CaCuZnAl (space group R3m), neutral Al vacancy, 32-atom cell by hybrid DFT (HSE06) => mean density of states in a window of roughly ±0.4 eV centred on E<sub>F</sub> 0.351 states/eV per atom